[B2GP-PLYP-D3(BJ)//ωB97X-D3(BJ)] fragmentation of HfH into hafnium and hydrogen atoms in the vapor phase (remark: not checked against measurements; an atom's spin-orbit lowering may be too small): bond dissociation energy at 0 K = 2.65 eV
[ωB97M-V//ωB97X-D3(BJ)] F atom loss from gaseous CF₃CH₂OH to form CF₂CH₂OH, parent molecule: 2,2,2-trifluoroethanol (remark: not checked against measurements): bond dissociation energy at 0 K = 5.46 eV
[ωB97M-V//ωB97X-D3(BJ)] the gas-phase dissociation Ta(NtBu)(NEt2)3 → Ta(NEt2)3 + NtBu (remark: not checked against measurements): bond dissociation energy at 0 K = 6.22 eV
[PBE0-D3(BJ)//ωB97X-D3(BJ)] gas-phase dissociation SiMeF → SiMe + F (remark: not checked against measurements): bond dissociation energy at 0 K = 6.10 eV
[ωB97M-V//ωB97X-D3(BJ)] the gas-phase dissociation TiCl4(PH3) → TiCl4 + PH3 (remark: not checked against measurements): bond dissociation energy at 0 K = 0.12 eV
[PBE0-D3(BJ)//ωB97X-D3(BJ)] O atom loss from gaseous ReOBr to form ReBr (remark: not checked against measurements; includes a large, rough spin-orbit shift; a ground state's spin is unsure): bond dissociation energy at 0 K = 6.55 eV
[r2SCAN-D4//ωB97X-D3(BJ)] Cl atom loss from gaseous GaCl₂(OH) to form GaCl(OH) (remark: not checked against measurements): bond dissociation energy at 0 K = 4.13 eV
[B2GP-PLYP-D3(BJ)//ωB97X-D3(BJ)] Br atom loss from gaseous NiBr(NH₂) to form Ni(NH₂) (remark: not checked against measurements; spin-contaminated; an electronic state is unsure): bond dissociation energy at 0 K = 4.10 eV
[r2SCAN-D4//ωB97X-D3(BJ)] gas-phase dissociation Ti(NHMe)4 → Ti(NHMe)3 + NHMe (remark: not checked against measurements): bond dissociation energy at 0 K = 3.44 eV
[r2SCAN-D4//ωB97X-D3(BJ)] gas-phase dissociation MoPhCl5 → MoCl5 + Ph (remark: not checked against measurements): bond dissociation energy at 0 K = 0.81 eV
[PBE0-D3(BJ)//ωB97X-D3(BJ)] I atom loss from gaseous GeF₃I to form GeF₃ (remark: not checked against measurements): bond dissociation energy at 0 K = 2.73 eV
[CCSD(T)//ωB97X-D3(BJ)] cleavage of the WF₂–NH₂ bond in gas-phase WF₂(NH₂) (remark: not checked against measurements; a ground state's spin is unsure): bond dissociation energy at 0 K = 3.79 eV
[ωB97M-V//ωB97X-D3(BJ)] the gas-phase dissociation FeCl2(CO)3 → FeCl(CO)3 + Cl (remark: not checked against measurements; far from the other functionals; a ground state's spin is unsure): bond dissociation energy at 0 K = 3.14 eV
[B2GP-PLYP-D3(BJ)//ωB97X-D3(BJ)] gas-phase dissociation CH2tBu → Me2C=CH2 + CH3, parent molecule: neopentyl radical (remark: not checked against measurements): bond dissociation energy at 0 K = 0.78 eV
[ωB97M-V//ωB97X-D3(BJ)] cleavage of the RuH₂(PF₃)₃–PF₃ bond in gas-phase RuH₂(PF₃)₄ (remark: not checked against measurements): bond dissociation energy at 0 K = 1.88 eV
[PBE0-D3(BJ)//ωB97X-D3(BJ)] O atom loss from gaseous GaOF to form GaF (remark: not checked against measurements): bond dissociation energy at 0 K = 2.70 eV
[PBE0-D3(BJ)//ωB97X-D3(BJ)] the gas-phase dissociation SbHCl2 → SbHCl + Cl (remark: not checked against measurements): bond dissociation energy at 0 K = 3.29 eV
[ωB97M-V//ωB97X-D3(BJ)] cleavage of the SiCl₃–SH bond in gas-phase SiCl₃(SH) (remark: not checked against measurements): bond dissociation energy at 0 K = 3.86 eV
[PBE0-D3(BJ)//ωB97X-D3(BJ)] fragmentation of CrH into chromium and hydrogen atoms in the vapor phase (remark: not checked against measurements): bond dissociation energy at 0 K = 2.07 eV
[r2SCAN-D4//ωB97X-D3(BJ)] gas-phase dissociation MoO(Me-amd)2 → MoO(Me-amd) + Me-amd, Me-amd: N,N'-dimethylacetamidinato (remark: not checked against measurements): bond dissociation energy at 0 K = 4.36 eV
[ωB97M-V//ωB97X-D3(BJ)] cleavage of the Si(NCO)–NCO bond in gas-phase Si(NCO)₂ (remark: not checked against measurements): bond dissociation energy at 0 K = 4.78 eV
[r2SCAN-D4//ωB97X-D3(BJ)] cleavage of the Ru(CO)₂(PH₃)–CO bond in gas-phase Ru(CO)₃(PH₃) (remark: not checked against measurements): bond dissociation energy at 0 K = 2.07 eV
[PBE0-D3(BJ)//ωB97X-D3(BJ)] cleavage of the Ru(CO)₄–PF₃ bond in gas-phase Ru(CO)₄(PF₃) (remark: not checked against measurements): bond dissociation energy at 0 K = 1.50 eV
[r2SCAN-D4//ωB97X-D3(BJ)] gas-phase dissociation SiI(OMe) → SiI + OCH3 (remark: not checked against measurements): bond dissociation energy at 0 K = 4.40 eV
[ωB97M-V//ωB97X-D3(BJ)] cleavage of the SnF–NH₂ bond in gas-phase SnF(NH₂) (remark: not checked against measurements): bond dissociation energy at 0 K = 3.33 eV
[ωB97M-V//ωB97X-D3(BJ)] the gas-phase dissociation AcOMe → OAc + CH3, parent molecule: methyl acetate (remark: not checked against measurements): bond dissociation energy at 0 K = 3.77 eV
[B2GP-PLYP-D3(BJ)//ωB97X-D3(BJ)] gas-phase dissociation LaMe3 → LaMe2 + CH3 (remark: not checked against measurements): bond dissociation energy at 0 K = 2.64 eV
[B2GP-PLYP-D3(BJ)//ωB97X-D3(BJ)] H atom loss from gaseous C₂H₅I to form CH₂ICH₂, parent molecule: iodoethane (remark: not checked against measurements): bond dissociation energy at 0 K = 3.99 eV
[CCSD(T)//ωB97X-D3(BJ)] gas-phase dissociation ZnMe2(NH3) → ZnMe2 + NH3 (remark: not checked against measurements): bond dissociation energy at 0 K = 0.29 eV
[PBE0-D3(BJ)//ωB97X-D3(BJ)] the gas-phase dissociation SiF2(OH) → SiF2 + OH (remark: not checked against measurements): bond dissociation energy at 0 K = 3.45 eV
[r2SCAN-D4//ωB97X-D3(BJ)] the gas-phase dissociation HfCl(NMe2)2 → Hf(NMe2)2 + Cl (remark: not checked against measurements): bond dissociation energy at 0 K = 5.60 eV
[ωB97M-V//ωB97X-D3(BJ)] cleavage of the MoCl₅–SH bond in gas-phase MoCl₅(SH) (remark: not checked against measurements; far from the other functionals): bond dissociation energy at 0 K = 0.44 eV